formula, space group, case, method, result
ZnCd2MgSe4, I-4, +2.4% biaxial strain in the (001) plane, DFT (PBE), calculated band gap 0.96 eV
IrNi3, R-3m, -, DFT (PBEsol), average DOS within approximately ±0.2 eV of the Fermi level 1.802 states/eV per atom; avg. Fermi velocity v_F 2.306 10⁵ m/s; spin polarisation near the Fermi level -41.75 %; largest on-site spin moment 0.703 Bohr magnetons